First-principles data

## monoclinic Hf2Sb3Te [Cm]
r2SCAN+rVV10 results
cell volume per atom: 24.6 Å^3/atom

## monoclinic lithium vanadium pyrophosphate (LiVP2O7) [P21]
hybrid DFT (HSE06) results
calculated Eg (direct): 3.37 eV

## trigonal VTiGeC [P-3m1]
DFT (r2SCAN) results
bulk modulus B: 183 GPa

## rhombohedral In2Mg3Se6 [R3]
r2SCAN+rVV10 results
elastic shear modulus: 15 GPa
tensile modulus: 40 GPa

## monoclinic ordered In0.75Ga0.25N [Cm]
Boltzmann equation in r2SCAN results
wave-like tunneling fraction of the lattice thermal conductivity at 300 K from the Boltzmann transport equation with r2SCAN: 0.00 %
ratio of maximum to minimum directional lattice thermal conductivity at 300 K from the Boltzmann transport equation with the r2SCAN functional: 1.20
κ_lat along the lowest-conductivity axis (T = 300 K, BTE, r²SCAN): 52.48 W m-1 K-1
mean relative phonon linewidth at 300 K (BTE, r2SCAN): 0.30 %
orientation-averaged phonon thermal conductivity at 300 K from r²SCAN Boltzmann transport calculations: 57.31 W m-1 K-1

## trigonal SnGaS3 [P-31m]
ensemble Monte Carlo (on r2SCAN's valleys corrected by HSE06) results
remark: with the atoms held under strain
drop in electron drift velocity from its peak to its value at twice the peak field: 31 %
electron vd,max: 1.498 10⁷ cm/s
field required for 90% of maximum electron velocity: 29 kV/cm
electron mobility parallel to the electric field (Monte Carlo): 600 cm² V⁻¹ s⁻¹
field Ep at the maximum of the electron velocity-field characteristic: 39 kV/cm
average energy per electron in an electric field of 100 kV/cm: 0.404 eV

## rhombohedral ordered HgSe0.25S0.75 [R3m]
hybrid DFT (HSE06) results
remark: without scattering by electrons; metallic, and in good metals electrons carry most of the heat; the lattice part leaves out scattering by electrons, so may be too high
a-axis lattice thermal conductivity at 300 K (BTE, HSE06): 1.22 W m-1 K-1
HSE06 phonon thermal conductivity in the b direction at 300 K from Boltzmann transport theory: 1.22 W m-1 K-1
lattice part of the thermal conductivity parallel to c at 300 K (Boltzmann transport theory, HSE06 hybrid DFT): 1.33 W m-1 K-1
κL,avg (300 K, isotopically pure, BTE, HSE06): 1.26 W m-1 K-1
κL along the highest-κL direction (BTE, HSE06, 300 K): 1.33 W m-1 K-1

## MAB phase manganese aluminum boride [Cmmm]
r2SCAN, from the Fermi surface results
direction-averaged plasma frequency: 3.74 eV

## tetragonal Cr2AgYO8 [I-4m2]
r2SCAN+U results
cell volume per atom: 13.3 Å^3/atom

## hexagonal RhMg2Ge [P63/mmc], (0001)-oriented surface
r2SCAN+rVV10 results
E_vac − EF: 2.79 eV

## monoclinic Cr2Fe5Li5O12 [C2]
HSE06, on the structure from r2SCAN+U results
electronic part of the relative permittivity (εel): 5.13

## tetragonal NiBi2O6 [P42/mnm], temperature: 300
hybrid DFT (HSE06) results
remark: without scattering by spins
κL along the highest-κL direction (BTE, HSE06, 300 K): 13.37 W m-1 K-1
κL,avg (300 K, isotopically pure, BTE, HSE06): 12.50 W m-1 K-1
a-axis lattice thermal conductivity at 300 K (BTE, HSE06): 11.99 W m-1 K-1
HSE06 phonon thermal conductivity in the b direction at 300 K from Boltzmann transport theory: 11.99 W m-1 K-1
lattice part of the thermal conductivity parallel to c at 300 K (Boltzmann transport theory, HSE06 hybrid DFT): 13.37 W m-1 K-1